Computed values

[PBEsol] orthorhombic Cu2SiS3 (space group No. 36): volume = 17.1 Å³/atom
[PBEsol] monoclinic Cd2Ir2Al3Sn (space group No. 8): volume = 17.9 Å³/atom